First-principles data

When ordered PtTe₀.₅S₀.₅Se (C2/m) is calculated with rVV10, the K_0 is 47 GPa.

We ran SG4 on LiSr₂PO (P4/mmm) and found that its K_0 is 60 GPa.

We ran HSE06 on the Sc-Ni-Bi compound Sc₂NiBi (Amm2) and found that its K_0 is 86 GPa.

When the Ce-Co-Sn compound Ce₃CoSn (Pm-3m) is calculated with PBEsol, the K_0 is 65 GPa.